Computed values

Bi2 Mg2 Rh1 (No. 141) by r²SCAN+rVV10 -> g(EF) 0.39 per eV per atom
C1 Fe6 N1 (No. 148) by r2SCAN -> unscreened plasma frequency 3.60 eV, Fermi-surface rms average of vF 2.72 ×10⁵ m/s, resistivity–mean free path product (ρλ) 11.2 ×10⁻¹⁶ Ω m², ωp,min 3.57 eV, maximum plasma frequency 3.65 eV, resistivity scaling figure of merit ρλ for the best axis 11.2 ×10⁻¹⁶ Ω m²